- amorphous oxide of Ga and Zn in the atomic ratio 1:5, Zn atom (neighbours O at 1.89, 1.94, 1.97 and 2.22 Å; nearest metal Zn at 2.92 Å; 6.52 Å from the defect) at an O vacancy holding one H (charge 0; as H on metal; the missing O was bonded to 2 Ga and 1 Zn; nearest metals Ga at 1.7 Å, Zn at 2.0 Å, Ga at 2.9 Å, Zn at 3.0 Å and Zn at 3.3 Å): LAK on r²SCAN geometries (remark: a learned potential made the glass; it may ionize in a larger cell; this form is never the stable one in HSE06) net s spin on the atom (in its PAW sphere) 0.004 electrons, net p spin on the atom (in its PAW sphere) 0.002 electrons, net d spin on the atom (in its PAW sphere) 0.001 electrons
- a-InGaZnO (In:Ga:Zn = 2:1:1), In atom (neighbours O at 2.05, 2.09, 2.12, 2.19 and 2.34 Å; nearest metal Ga at 2.95 Å; 2.66 Å from the defect) at an O vacancy (charge +1; the missing O was bonded to 2 In, 1 Ga and 1 Zn; nearest metals Ga at 2.2 Å, Zn at 2.2 Å, In at 2.4 Å, In at 2.7 Å and In at 3.2 Å): HSE06 on r²SCAN geometries (remark: a learned potential made the glass; this form is never the stable one in HSE06) net s spin on the atom (in its PAW sphere) 0.011 electrons, net p spin on the atom (in its PAW sphere) 0.007 electrons, net d spin on the atom (in its PAW sphere) 0.006 electrons
- Ga2O3 with an amorphous structure, O atom (neighbours Ga at 1.89 Å (which has 3 O), Ga at 1.89 Å (4 O), Ga at 1.97 Å (5 O); 2.98 Å from the defect) at an O vacancy holding one H (charge 0; as H on metal; the missing O was bonded to 3 Ga; nearest metals Ga at 1.8 Å, Ga at 2.3 Å, Ga at 2.8 Å, Ga at 3.1 Å and Ga at 3.6 Å): HSE06 on r²SCAN geometries (remark: a learned potential made the glass; this form is never the stable one in HSE06) net s spin on the atom (in its PAW sphere) 0.008 electrons, net p spin on the atom (in its PAW sphere) 0.069 electrons
- a-InGaZnO (In:Ga:Zn = 1:3:6), Ga atom (neighbours O at 1.87, 1.89, 1.95 and 2.00 Å; nearest metal Ga at 2.68 Å; 3.56 Å from the defect) at an O vacancy holding one H (charge 0; as H on metal; the missing O was bonded to 1 Ga and 3 Zn; nearest metals Zn at 1.5 Å, Ga at 2.0 Å, Zn at 2.5 Å, Ga at 3.1 Å and Zn at 3.1 Å): LAK on r²SCAN geometries (remark: a learned potential made the glass; this form is never the stable one in HSE06) net s spin on the atom (in its PAW sphere) 0.017 electrons, net p spin on the atom (in its PAW sphere) 0.035 electrons, net d spin on the atom (in its PAW sphere) 0.017 electrons
- amorphous In-Zn oxide (In:Zn = 5:1), O atom (neighbours In at 2.08 Å (which has 4 O), In at 2.22 Å (6 O), In at 2.35 Å (6 O), In at 2.35 Å (6 O); 3.2 Å from the defect) at an O vacancy holding one H (charge 0; as H on metal; the missing O was bonded to 3 In; nearest metals In at 2.1 Å, In at 2.1 Å, In at 2.2 Å, In at 3.1 Å and Zn at 3.5 Å): r2SCAN (remark: a learned potential made the glass; the structure isn't a minimum in HSE06; it may ionize in a larger cell; this form is never the stable one in HSE06) net s spin on the atom (in its PAW sphere) 0.005 electrons, net p spin on the atom (in its PAW sphere) 0.061 electrons
- amorphous InGaZnO4, Zn atom (neighbours O at 1.91, 1.97, 1.98 and 2.02 Å; nearest metal Zn at 2.98 Å; 3.57 Å from the defect) at an O vacancy holding one H (charge 0; as H on metal; the missing O was bonded to 2 Ga and 2 Zn; nearest metals Zn at 1.7 Å, Zn at 2.0 Å, Ga at 2.2 Å, Ga at 2.4 Å and Zn at 3.4 Å): HSE06 on r²SCAN geometries (remark: a learned potential made the glass; this form is never the stable one in HSE06) net s spin on the atom (in its PAW sphere) 0.003 electrons, net p spin on the atom (in its PAW sphere) 0.004 electrons, net d spin on the atom (in its PAW sphere) 0.002 electrons